Calculated properties

| Crystal | Symmetry | Functional | Result |
|---|---|---|---|
| Y2Zr2N3 | C2/m, #12 | r²SCAN | elastic stiffness constant C44 118 GPa; elastic stiffness constant C55 102 GPa; elastic stiffness constant C66 105 GPa; elastic stiffness constant C15 42.0 GPa; elastic stiffness constant C25 -1.8 GPa; elastic stiffness constant C35 8.1 GPa |
| Cs2TlCuF6 | Fm-3m, #225 | r²SCAN | cell volume per atom 18.4 Å^3/atom |
| Cs2TaBr2Cl4 | I4/mmm, #139 | r²SCAN+rVV10 | average atomic basin volume of cesium from Bader analysis 36.0 Å³; average atomic basin volume of tantalum from Bader analysis 12.6 Å³; average atomic basin volume of bromine from Bader analysis 35.9 Å³; average atomic basin volume of chlorine from Bader analysis 31.0 Å³ |
| FrMnF3 | R-3m, #166 | r²SCAN+U shifted to the HSE06 gap | refractive index in the long-wavelength limit 1.57; clamped-ion dielectric permittivity ε(∞) 2.48; optical constant n at 589 nm 1.59; zero-frequency electronic birefringence Δn(0) 0.007; refractive-index anisotropy at 589 nm 0.007; Vd 71 |
| Pb2OSe | Pnma, #62 | r²SCAN | enthalpy of formation -0.84 eV atom⁻¹ |
| Ca2RhIn6 | P-3m1, #164 | r²SCAN | ħω_p 4.36 eV; Fermi-surface rms average of vF 5.90 ×10⁵ m/s; figure of merit ρ0λ 16.5 ×10⁻¹⁶ Ω m²; plasma frequency along the direction where it is lowest 4.16 eV; maximum Drude plasma frequency 4.74 eV; resistivity–mean free path product along the best axis 14.2 ×10⁻¹⁶ Ω m² |
| Cs3Au2Br | Immm, #71 | r²SCAN | enthalpy of formation -0.87 eV atom⁻¹ |
| Ba2UN3 | Cmme | r²SCAN | separation of the two highest valence bands in the VBM spin channel 0.34 eV |
| Ti6NiZn5 | Immm, #71 | r²SCAN | mean atoms-in-molecules (AIM) charge on Ti 1.13 e; mean atoms-in-molecules (AIM) charge on Ni -1.51 e; mean atoms-in-molecules (AIM) charge on Zn -1.05 e |
| Y2ZrAs3 | I4/mmm, #139 | r²SCAN | 4d-projected local density of states at the Fermi level per eV per yttrium atom 0.27; 4d-projected local density of states at the Fermi level per eV per zirconium atom 0.75; 4s-projected local density of states at the Fermi level per eV per arsenic atom 0.004; 4p-projected local density of states at the Fermi level per eV per arsenic atom 0.095 |
| V12Zn3Ge | Pmmm, #47 | r²SCAN | V 3d orbital occupancy per atom 4.0; V 3d-band center vs. EF (occupied states) -1.50 eV; Zn 3d orbital occupancy per atom 9.9; Zn 3d-band center vs. EF (occupied states) -7.27 eV; Ge 4s orbital occupancy per atom 1.4; Ge 4s-band center vs. EF (occupied states) -9.71 eV |
| Zr6Rh5Zn | Immm | r²SCAN | width of the energy range where the principal components of Re ε differ in sign 0.00 eV; interband ε2 averaged over 800–2500 nm 53 |
| RbAgZnCl4 | P21/m, #11 | r²SCAN+rVV10 | rubidium electric field gradient (Vzz) -1.83 ×10²¹ V/m²; electric field gradient asymmetry η at the rubidium nucleus 0.23; Rb NQCC (absolute value) 5.90 MHz; highest nuclear quadrupole resonance frequency of rubidium 2.98 MHz; silver electric field gradient (Vzz) -4.99 ×10²¹ V/m²; electric field gradient asymmetry η at the silver nucleus 0.73 |
| Sc4PdPt5 | C2/m | r²SCAN | palladium electric field gradient (Vzz) 7.94 ×10²¹ V/m²; electric field gradient asymmetry η at the palladium nucleus 0.70; Pd NQCC (absolute value) 127 MHz; highest nuclear quadrupole resonance frequency of palladium 35.2 MHz |
| BiSnIrO6 | P-31c, #163 | r²SCAN | 6s-projected local density of states at the Fermi level per eV per bismuth atom 0.031; 6p-projected local density of states at the Fermi level per eV per bismuth atom 0.071; 5s-projected local density of states at the Fermi level per eV per tin atom 0.050; 5p-projected local density of states at the Fermi level per eV per tin atom 0.026; 5d-projected local density of states at the Fermi level per eV per iridium atom 1.60; 2p-projected local density of states at the Fermi level per eV per oxygen atom 0.20 |
| RbK3Na2Br6 | C2/m, #12 | r²SCAN+rVV10 shifted to the HSE06 gap | refractive index in the long-wavelength limit 1.63; clamped-ion dielectric permittivity ε(∞) 2.67; optical constant n at 589 nm 1.66; zero-frequency electronic birefringence Δn(0) 0.001; refractive-index anisotropy at 589 nm 0.002; Vd 37 |